Computed values

formula; space group; case; experimental value; functional; result
rock salt NbN; -; -; -; RPBE; "density of states within about 0.2 eV of the Fermi level 0.450 states/eV per atom; mean Fermi velocity 8.698 10⁵ m/s"
TiScC₂; R3̄m; -; -; DFT (PBEsol); "density of states within about 0.2 eV of the Fermi level 0.431 states/eV per atom; mean Fermi velocity 5.646 10⁵ m/s"
Nb; Im3̄m; -; C11 246.5 GPa (bcc, single crystal, 300 K), C12 134.5 GPa (bcc, single crystal, 300 K); revPBE; "density of states within about 0.2 eV of the Fermi level 1.556 states/eV per atom; mean Fermi velocity 5.459 10⁵ m/s; elastic constant C11 235.7 GPa; elastic constant C12 129.7 GPa"
TiW₂ZrSi₄; Pm; biaxially strained by +0.75% in the (001) plane; -; WC; density of states within about 0.2 eV of the Fermi level 0.666 states/eV per atom
Mo3Fe3GaGe; Pm; on the lattice of Mo3Fe3SnGe; -; r2SCAN meta-GGA; "density of states within about 0.2 eV of the Fermi level 0.513 states/eV per atom; spin polarisation near the Fermi level -7.03 %; largest spin moment on one atom 2.756 μB"
Ca2CdCuS4; P4/mmm; -; -; DFT-LDA; density of states within about 0.2 eV of the Fermi level 0.298 states/eV per atom
Si₂CGe; R3m; biaxially strained by +1% in the (0001) plane; -; DFT (PBE); "density of states within about 0.2 eV of the Fermi level 0.192 states/eV per atom; mean in-plane stress, positive in tension 1.548 GPa"
Pt₂Ge; P6₃/mmc; lattice fixed to that of Co₂Ge; -; DFT-LDA; density of states within about 0.2 eV of the Fermi level 0.424 states/eV per atom
CuO; P4₂/mmc; biaxially strained by -0.8% in the (001) plane; -; DFT (PBE); "density of states within about 0.2 eV of the Fermi level 0.559 states/eV per atom; mean Fermi velocity 2.968 10⁵ m/s; energy relative to the unstrained cell 1.308 meV/atom; mean in-plane stress, positive in tension -1.469 GPa"
ordered Si₀.₅Ge₀.₅; P6₃/mmc; -; -; DFT (PBE); "density of states within about 0.2 eV of the Fermi level 0.336 states/eV per atom; mean Fermi velocity 11.98 10⁵ m/s"
Cs3Bi2; C2/c; -0.5% uniaxial strain along [100]; -; DFT (PBEsol); "density of states within about 0.2 eV of the Fermi level 1.167 states/eV per atom; energy relative to the unstrained cell 0.059 meV/atom; uniaxial stress, positive in tension -0.052 GPa"
NiCoHf₂Si₂; R3m; ε_[0001] = +0.5%, uniaxial; -; revTPSS; "density of states within about 0.2 eV of the Fermi level 1.045 states/eV per atom; spin polarisation near the Fermi level -35.66 %; largest spin moment on one atom 0.472 μB"